SevenNet-l3i5 (machine-learned potential) run on orthorhombic NiCr (#51) finished: volume = 11 Å³ per atom